Simulation summary

[DFT-PBE] W4Cr (R-3m), -3% biaxial strain in the (11-20) plane: density of electronic states g(E) within roughly 0.2 eV on either side of the Fermi level = 0.549 states/eV per atom, strain energy = 48.55 meV atom⁻¹, avg. in-plane stress (+ = tension) = -17.62 GPa
[DFT (LDA)] CuPt-ordered In0.5Ga0.5Sb: atomic volume = 30.4 A^3/atom
[DFT-PBE] La2Ru6SiGe3 (P-6m2, No. 187), -1.2% biaxial strain in the (0001) plane: density of electronic states g(E) within roughly 0.4 eV on either side of the Fermi level = 0.888 states/eV per atom, avg. in-plane stress (+ = tension) = -2.977 GPa
[DFT-PBE] Fe3Co2Ni (Cmmm, No. 65): net spin moment = 2.06 μB per atom
[MACE-MPA-0 (machine-learned potential)] SnGe2SiO8 (C2/m, No. 12), -1% uniaxial strain along [001]: strain energy = 0.641 meV atom⁻¹, stress along the uniaxial loading direction (positive for tension) = -2.060 GPa
[HSE06@PBE] spinel CdIn2O4: calculated band gap = 2.45 eV
[PBE+D3(BJ)] Si4C3Ge (Amm2, No. 38): calculated band gap = 0.00 eV
[PBE0@PBE] ordered Sn0.75Si0.25O2 (C2/m, No. 12), on the lattice of Sn3GeO8: calculated Eg (direct) = 2.984 eV